Computed values

bare Ru(0001) surface, reaction SiMe2Cl2 → SiC2H6* + Cl* + Cl* (in which further bonds part too; SiMe2Cl2 = dichlorodimethylsilane), 1.01 nm² supercell / r2SCAN+rVV10 (remark: not checked against measurements; other bonds change too) / reaction energy with the products still adsorbed and the surface annealed, referenced to the separated reactants: -3.39 eV
a-HfO<sub>2</sub> with a surface OH coverage of 6.7 per nm², reaction O-H* + HfCp(NMe2)3 → O-Hf(C5H5)(NMe2)2* + HNMe2 (HfCp(NMe2)3 = (cyclopentadienyl)tris(dimethylamido)hafnium) at a full inhibitor layer of methanethiol (bound by MeSH + OH* → CH3S* + H2O; 3.3 per nm²), 1.19 nm² supercell / ωB97M-V//r2SCAN+rVV10 (remark: not checked against measurements; a spectator ligand has slipped on or left its metal; one patch of a glass that a learned potential made) / reaction energy from the separated reactants to the adsorbed products: -0.64 eV
reaction Mo(acac)* + O* → Mo* + CH3C(O)2CHC(CH3)O* on Mo(110), acac: acetylacetonate / rev-vdW-DF2 (remark: this method puts whole depositions too far uphill) / reaction energy relative to isolated adsorbed species, without coadsorbate interactions: 1.17 eV
reaction CH<sub>3</sub>NC(CH<sub>3</sub>)NCH* + O* → CH<sub>3</sub>NC(CH<sub>3</sub>)NC* + OH* on the Ni(111) surface / RPBE//rev-vdW-DF2 (remark: not checked against measurements) / reaction energy relative to isolated adsorbed species, without coadsorbate interactions: -0.35 eV
bare tetragonal SrTiO3(001), SrO-ended, etch step HCl(g) → Cl (on 2 Sr) + H (on 1 O) (HCl splitting its H-Cl bond, starting over Sr and O), 1.21 nm² cell / HSE06-D3(BJ)//r2SCAN+rVV10 (remark: not checked against measurements) / reaction energy from the separated reactants to the product: -2.83 eV
a-SiCN:H with 39 at.% H (modeled as Si<sub>36</sub>N<sub>22</sub>C<sub>28</sub>H<sub>54</sub>), reaction Si-CH3 + HF → Si-F + CH4 of one molecule with one Si-CH3 bond, one bond selected for low E<sub>product</sub>, r = 1.85 Å, θ(Si–C–X) = 108°/110°/114°, nearest neighbors of attacked Si: 2 N and 2 C, of leaving C: 3 H and 1 Si / r2SCAN+rVV10 (remark: this method missed its lab check on reaction energies; the glass is a bond-switching model) / E(reacted glass) + E(gas-phase by-product) − E(pristine glass) − E(gas-phase reactant): -2.21 eV
reaction Co(tmeda)Cl2* + SiCl3* → Co(tmeda)Cl* + SiCl4* on Co/Si-terminated CoSi(100), tmeda: tetramethylethylenediamine / RPBE//rev-vdW-DF2 (remark: this method puts whole depositions too far uphill) / reaction energy relative to isolated adsorbed species, without coadsorbate interactions: 1.05 eV
H-precovered 4H-SiC(0001) surface with bilayer steps, bare only where the reaction needs open sites, reaction F* + H* → HF(g) (recombinative desorption) at an atom of a step's edge and the lower terrace's nearest (C-F and Si-H), 2.62 nm² surface cell / r2SCAN+rVV10 (remark: not checked against measurements) / reaction energy to the separated products: 2.05 eV / ΔE(ads. products), pre-desorption reaction energy: 1.76 eV / energy cost of desorbing the gaseous product from the surface: 0.29 eV
(C2H5)C5H5(a) → (C2H5)C5H4(a) + H(a) on iridium (211), EtCpH: 1-ethylcyclopentadiene / r2SCAN+rVV10//rev-vdW-DF2 (remark: not checked against measurements) / reaction energy relative to isolated adsorbed species, without coadsorbate interactions: -0.39 eV
bare tetragonal W2N(001), of the β-Mo2N type, reaction SiMe3(NMe2) → SiMe3* + NMe2* (SiMe3(NMe2) = (dimethylamino)trimethylsilane), 1.46 nm² supercell / r2SCAN+rVV10 (remark: not checked against measurements; the slab has a lower form) / reaction energy from the separated reactants to the adsorbed products: -1.99 eV
reaction CCC* → C2* + C* on Si-terminated ZrSi2(021) (axes c < a < b) / rev-vdW-DF2 (remark: not checked against measurements) / reaction energy relative to isolated adsorbed species, without coadsorbate interactions: -0.04 eV
splitting of cyclo[CH<sub>2</sub>CH<sub>2</sub>CH<sub>2</sub>CH<sub>2</sub>CH<sub>2</sub>CH] into cyclo[CH<sub>2</sub>CH<sub>2</sub>CH<sub>2</sub>CH<sub>2</sub>CHCH] and atomic hydrogen on silicon-terminated tetragonal WSi<sub>2</sub>(112) (all species adsorbed) / optB88-vdW//rev-vdW-DF2 (remark: not checked against measurements) / reaction energy relative to isolated adsorbed species, without coadsorbate interactions: 0.26 eV
decomposition of CHCCH* to CHC* + CH* on the Si-terminated (10-11) facet of hexagonal-phase MoSi<sub>2</sub> / r2SCAN+rVV10//rev-vdW-DF2 (remark: not checked against measurements) / reaction energy relative to isolated adsorbed species, without coadsorbate interactions: 0.21 eV
bare Pd(111), etch step XeF2(g) → F (on 3 Pd) + XeF (on 1 Pd) (XeF2 breaking its Xe-F bond), 1.05 nm² cell / r2SCAN+rVV10 (remark: not checked against measurements; r2SCAN+rVV10's magnetism here may be an artefact) / reaction energy from the separated reactants to the product: -1.84 eV
splitting of chemisorbed SiHBr<sub>3</sub> into adsorbed SiBr<sub>3</sub> and a hydrogen adatom on Si-terminated TaSi<sub>2</sub>(10-12) / rev-vdW-DF2 (remark: not checked against measurements) / reaction energy relative to isolated adsorbed species, without coadsorbate interactions: -1.01 eV
the reaction SiCH3* → CH3* + Si* on Si-terminated C54-TiSi2(111) / rev-vdW-DF2 (remark: not checked against measurements; the surface itself rearranges) / reaction energy relative to isolated adsorbed species, without coadsorbate interactions: 0.33 eV
SiH<sub>2</sub>OC(CH<sub>3</sub>)(CHC(CH<sub>3</sub>)(O))(ads) → SiHOC(CH<sub>3</sub>)(CHC(CH<sub>3</sub>)(O))(ads) + H(ads) on Cu(111) / RPBE//rev-vdW-DF2 (remark: not checked against measurements) / reaction energy relative to isolated adsorbed species, without coadsorbate interactions: -0.02 eV
fluorinated β-Ga2O3(010), with 11.6 F per nm², ligand transfer F* + Ga(CH3)3 → CH3* + GaF(CH3)2, which hands CH3 to a top Ga atom (originally bonded to 3 F and 2 O), 1.37 nm² cell / HSE06-D3(BJ)//r2SCAN+rVV10 (remark: not checked against measurements; the product has a lower form; the surface is metastable, as it has a lower form) / energy of reaction between the separated reactants and the separated products: 0.29 eV / desorption energy of the gaseous reaction product: 2.87 eV
the reaction CH3NC(CH3)NCH2* → CH3NC(CH3)NCH* + H* on Ru/Si-terminated CsCl-type RuSi(110) / optB88-vdW//rev-vdW-DF2 (remark: not checked against measurements) / reaction energy relative to isolated adsorbed species, without coadsorbate interactions: 0.63 eV
*NH<sub>3</sub> + *I → *NH<sub>2</sub> + *HI on the mixed Al/Sc-terminated Al<sub>3</sub>Sc(111) surface / RPBE//rev-vdW-DF2 (remark: not checked against measurements) / reaction energy relative to isolated adsorbed species, without coadsorbate interactions: 1.46 eV
loss of CH<sub>3</sub>* from Al(CH<sub>3</sub>)* to leave Al* on the W(110) facet / optB88-vdW//rev-vdW-DF2 (remark: this method puts whole depositions too far uphill) / reaction energy relative to isolated adsorbed species, without coadsorbate interactions: 0.06 eV
H atom transfer from adsorbed CH<sub>2</sub>C(CH<sub>2</sub>)NH to the Al-terminated θ-CuAl<sub>2</sub>(001) surface, leaving CH<sub>2</sub>C(CH<sub>2</sub>)N* / rev-vdW-DF2 (remark: not checked against measurements; the surface itself rearranges) / reaction energy relative to isolated adsorbed species, without coadsorbate interactions: -0.04 eV
methylated a-SiO<sub>2</sub> (SiOCH model) with 2.8 Si-CH<sub>3</sub> and 1.4 OH per nm², reaction [C2H3O2]* + CoCp2 → C5H5* + [C2H3O2]Co(C5H5) (CoCp2 = bis(cyclopentadienyl)cobalt) at a full inhibitor layer of acetic acid (bound by AcOH + OH* → C2H3O2* + H2O; 0.7 per nm²), 1.45 nm² supercell / rev-vdW-DF2//r2SCAN+rVV10 (remark: not checked against measurements; one patch of a glass that a learned potential made; the slab may have a lower form) / E(separated products) − E(separated reactants): 1.42 eV
decomposition of adsorbed CHCHCHCHCHC to adsorbed CHCHCH and adsorbed CHCHC on N/Ti-terminated TiN(100) / RPBE//rev-vdW-DF2 (remark: not checked against measurements) / reaction energy relative to isolated adsorbed species, without coadsorbate interactions: 1.23 eV